Simulation summary

Q: What does HSE06 + spin-orbit coupling give for conduction-band electrons in triclinic NbCaO<sub>4</sub> (P-1)?
A: The Seebeck coefficient at 600 K (doping 1e+18 per cm³) is -754 μV/K, the Seebeck coefficient at 600 K (doping 1e+19 per cm³) is -556 μV/K, the Seebeck coefficient at 600 K (doping 1e+20 per cm³) is -358 μV/K and the Seebeck coefficient at 600 K (doping 1e+21 per cm³) is -166 μV/K.

Task: estimate the r2SCAN+U result for monoclinic Sr<sub>2</sub>NiB<sub>2</sub>O<sub>6</sub> (C2/m).
Answer: rms displacement along one axis at 298 K (Sr) 0.080 Å, rms displacement along one axis at 298 K (Ni) 0.073 Å, rms displacement along one axis at 298 K (B) 0.073 Å and rms displacement along one axis at 298 K (O) 0.087 Å